{"formula": "initially bare Ge(100), with buckled dimers (p(2×2)), then modified (added HCl: 6.3 per nm²)", "case": "recoil ejection of GeHCl2 from the surface, kick along the outward normal to the group GeHCl2 as a whole, which has 1 Ge-Ge bond to the surface and whose Ge lies 1.80 Å below the highest atom, 1.28 nm² cell at 0 K, one trajectory after a recoil of 3.146 eV", "xc": "r2SCAN molecular dynamics", "kinetic energy of GeHCl2 along the surface normal at t = 27.19 fs [eV]": 2.63, "kinetic energy of GeHCl2 along the surface normal at t = 55.79 fs [eV]": 1.86, "kinetic energy of GeHCl2 along the surface normal at t = 90.99 fs [eV]": 1.12, "kinetic energy of GeHCl2 along the surface normal at t = 139.39 fs [eV]": 0.48, "kinetic energy of GeHCl2 along the surface normal at t = 229.59 fs [eV]": 0.11}